- ZrCuSiP [P4/nmm, tetragonal]: DFT (r2SCAN) atomic volume 15.2 Å³ per atom
- Ba2PCl [R-3m]: r2SCAN+rVV10 and r2SCAN frequency of the most intense IR-active phonon 181 cm⁻¹, intensity of the strongest infrared line 892 km/mol, total infrared absorption intensity 1515 km/mol, ω_LO,max 263 cm⁻¹
- Ti₃Zn₃N [Fd3̄m, cubic]: DFT (r2SCAN) one-dimensional rms displacement of Ti atoms at 0 K 0.041 Å, one-dimensional rms displacement of Zn atoms at 0 K 0.041 Å, one-dimensional rms displacement of N atoms at 0 K 0.052 Å
- Sr3GaN3 [P63/m], holes: r2SCAN + SOC (remark: The undoped crystal's own electrons and holes change the coefficient by 10 μV/K or more up to 10¹⁹ per cm³ at 900 K, and the second set's often at heavier doping and lower temperature too. Those values, of which some even have their sign reversed, hang on the gap, and on giving electrons and holes the same relaxation time. r2SCAN usually makes a gap too narrow. HSE06 gives these bands a gap of 1.43 eV) thermoelectric power at 900 K and a carrier density of 1e+18 cm⁻³ -175 μV/K, thermoelectric power at 900 K and a carrier density of 1e+19 cm⁻³ 578 μV/K, thermoelectric power at 900 K and a carrier density of 1e+20 cm⁻³ 434 μV/K, thermoelectric power at 900 K and a carrier density of 1e+21 cm⁻³ 241 μV/K
- CuScSnSe₂S [Cmcm, orthorhombic]: DFT (r2SCAN) (remark: has imaginary modes) ε_inf 13.3, n 3.64, refractive index anisotropy (Δn) 0.078, normal-incidence reflectivity from ε_∞ 0.324, electronic polarizability 24.0 Å³ per formula unit, ω_LO,max 294 cm⁻¹
- calcite-type cobalt carbonate, for T = 600 K: r2SCAN+U 3rd-order/2nd-order force ratio in percent for thermal displacements with classical statistics 17, percent of heat-carrying phonon scattering due to four-phonon processes 14, coherences' conductivity κ_C as a percentage of total lattice thermal conductivity 9
- BaAgNiF₆ [C2, monoclinic]: r2SCAN+U energy above the convex hull 63 meV/atom, ρ 4.64 g/cc
- In₂GeS₄ [Pnma, orthorhombic]: DFT (r2SCAN) RMS atomic displacement (S, a axis, 298 K) 0.114 Å, S rms displacement from equilibrium along b, ⟨u_b²⟩^(1/2), at 298 K 0.102 Å, S c-axis RMS displacement at 298 K 0.111 Å
- Ca₄Ta₆O₁₉ [I23, cubic]: DFT (r2SCAN) Raman shift of the strongest line 649 cm⁻¹, percentage of the total Raman spectral area in the strongest line 26, Raman efficiency (strongest line) 160 ×10⁻⁹ per cm per sr, Raman scattering efficiency integrated over the whole spectrum 640 ×10⁻⁹ per cm per sr, mean optical dielectric constant 4.09
- La₁₁Y₅O₂₄ [C2, monoclinic], free holes: r2SCAN + SOC thermoelectric power at 900 K and a carrier density of 1e+18 cm⁻³ 772 μV/K, thermoelectric power at 900 K and a carrier density of 1e+19 cm⁻³ 574 μV/K, thermoelectric power at 900 K and a carrier density of 1e+20 cm⁻³ 377 μV/K, thermoelectric power at 900 K and a carrier density of 1e+21 cm⁻³ 190 μV/K
- ordered Sn₀.₈₇₅Ge₀.₁₂₅O₂ [Immm, orthorhombic]: r2SCAN + SOC Seebeck coefficient S of the undoped material at 900 K -822 μV/K
- BeCN₂ [I4̄2d, tetragonal], free holes: r2SCAN + SOC thermoelectric power at 900 K and a carrier density of 1e+18 cm⁻³ 818 μV/K, thermoelectric power at 900 K and a carrier density of 1e+19 cm⁻³ 620 μV/K, thermoelectric power at 900 K and a carrier density of 1e+20 cm⁻³ 422 μV/K, thermoelectric power at 900 K and a carrier density of 1e+21 cm⁻³ 227 μV/K
- rock-salt yttrium arsenide [Fm3̄m, cubic]: DFT (r2SCAN) (remark: without LO-TO splitting) highest-frequency Γ mode without LO–TO splitting 176 cm⁻¹
- Cu(SCN)₂ (copper(II) thiocyanate) [P1̄, triclinic]: r2SCAN+rVV10 constant-volume specific heat capacity at 298 K 0.716 J/g·K
- Ba4AlSbO8 [Cmmm]: DFT (r2SCAN) energy above the convex hull 0.0 meV/atom, atomisation energy per atom 5.42 eV atom⁻¹, ρ 6.38 g/cc, spin-orbit-corrected formation energy per atom -2.778 eV atom⁻¹
- Sm₂MgGe₂ [P4/mbm, tetragonal]: DFT (r2SCAN) one-dimensional rms displacement of Sm atoms at 298 K 0.076 Å, one-dimensional rms displacement of Mg atoms at 298 K 0.102 Å, one-dimensional rms displacement of Ge atoms at 298 K 0.080 Å